First-principles data

L21 ScCu2Ga, tungsten-on-scandium substitution (W_{Sc}), 1 of 8 replaced by HSEsol → density of electronic states g(E) within roughly 0.4 eV on either side of the Fermi level 0.235 states/eV per atom
La2Ir4GeAs3 (P-4m2), gallium-on-germanium substitution (Ga_{Ge}), 1 of 4 replaced by HISS → density of electronic states g(E) within roughly 0.4 eV on either side of the Fermi level 0.332 states/eV per atom